Calculated properties

Within HSE06, ZrPtNi₃Pd in Cm, monoclinic (Cm ordered phase, 33% dissimilar pairs) is found to have a mean density of states in a window of roughly ±0.4 eV centred on EF of 0.534 states/eV per atom. Within LDA, BaAgNiAl₅ in C2/m, monoclinic is found to have a mean density of states in a window of roughly ±0.4 eV centred on EF of 0.326 states/eV per atom.